{"formula": "bare Ir(111)", "case": "band of the symmetric Ir-O stretch of OH bonded to two Ir (one mode per cell) at the reacting site after the step H2O → OH* + H* (H2O dissociates at a bond to H), 1.0 nm² cell", "xc": "rev-vdW-DF2", "remark": "such values missed their lab check in r2SCAN+rVV10; the product may have lower forms", "harmonic frequency [cm⁻¹]": 422}
{"formula": "the first transition state in the aqueous oxidation of the Si-C bond of Si(OH)2F-CH3 (a cluster model of a low-k organosilicate) by peracetic acid", "case": "3 further explicit waters, etchant at 1 mol/L, multistep oxidation; at this point: Si-O forms and H transfer", "xc": "ωB97M-V/SMD//B3LYP-D4", "WBI of the Si–C bond to the leaving group": 0.79, "charge of the central Si in Knizia's intrinsic atomic orbital scheme [e]": 1.84, "IAO charge q(C) of the leaving atom [e]": -0.94, "Si-O Wiberg bond order (forming bond)": 0.27}